Simulation summary

With TASK, we obtain for interstitial Si near the interface of SiO2 on Si(001) (model 3) (d = 1.0 Å from interface 1 into a-SiO2, bonding: 3 O (q = +2), 1 H + 3 Si (q = 0)) (remark: one site in one model; one charge is only metastable; the defect moves or rebonds away from this site; the same calculation in HSE06 missed its lab check) an energy of the +2/+1 charge transition level above the valence-band maximum of silicon of -1.12 eV.